Computed values

| compound | symmetry | method | HSE06 lattice thermal conductivity in the a direction at room temperature from the phonon BTE [W/(m·K)] | BTE-calculated LTC along the b axis at room temperature using HSE06 [W/(m·K)] | lattice part of the thermal conductivity parallel to c at room temperature (Boltzmann transport theory, HSE06 hybrid DFT) [W/(m·K)] | HSE06 BTE mean free path Λ50 at 50% thermal conductivity accumulation at room temperature [nm] | HSE06-BTE average κ_lat at room temperature with no isotope scattering [W/(m·K)] | HSE06-BTE ratio of four-phonon to total scattering for heat-conducting modes at room temperature [%] |
|---|---|---|---|---|---|---|---|---|
| Y₂Te₃ | Fddd | HSE06 | 2.43 | 2.64 | 2.43 | 64.3 | 2.52 | 5.7 |